First-principles data

| compound | functional | remark | shortest adatom–W bond length at the saddle point of the hop with the lowest activation energy [Å] | saddle-point height over the outermost atom of the clean surface, lowest-energy hopping path [Å] | QTAIM (Bader) charge at the saddle point of the lowest-barrier hop [e] | unsigned Hirshfeld spin moment of the adatom in the transition state for the easiest hop [μ_B] |
|---|---|---|---|---|---|---|
| single Ti atom adsorbed on W(100) | r²SCAN+rVV10 | the slab's magnetism may be an artefact | 2.34 | 1.20 | 0.82 | 0.33 |